First-principles data

| compound | symmetry | system | method | remark | result |
|---|---|---|---|---|---|
| cubic Li1 Rh1 Sn1 Zr1 (1 1 0) surface | #216 | 9.0 Å film | r2SCAN+rVV10 | - | VBM depth below vacuum 3.2 eV |
| rhombohedral Se2 V1 | #160 | two-dimensional structure, 1 layer | HSE06+D3 | - | theoretical bandgap 1.0 eV |
| rhombohedral Co1 Ge2 Pd1 Si2 | #160 | Al substitutional on Si (4-fold site), 1 in 8 | r2SCAN+SOC | doubtful: it includes the strain energy of another functional's geometry | substitutional energy -0.8 eV |
| tetragonal Ac1 Br1 O1 | #129 | - | GGA-PBEsol | - | mean electronic dielectric constant ε∞ 4.564; static refractive index n(0) averaged over directions 2.136; extraordinary minus ordinary refractive index -0.029 |
| Ba3Sr3As4P2 | P-62m | neutral Cu interstitial, 36-atom cell, from the pure elements | r²SCAN | - | E_form 1.9 eV |
| Rb2As2SSe3 | P1 | Ge substituting for As (site 1 of 2), 1 in 8 | r2SCAN50 | - | theoretical largest energy gap near the Fermi level 3.637 eV; theoretical energy gap between occupied and unoccupied states 3.637 eV; total spin magnetic moment of the cell 1 Bohr magnetons; largest atomic spin magnetic moment 0.210 Bohr magnetons |
| Ti2GaGe3 | Amm2 | (010) surface, 10.9 Å film | HSE | - | work function 4.6 eV |
| tetragonal Ca1 Pd4 Sn2 | #140 | Cd substitutional on Pd, 1 in 16 | r²SCAN | doubtful | substitutional energy 0.9 eV |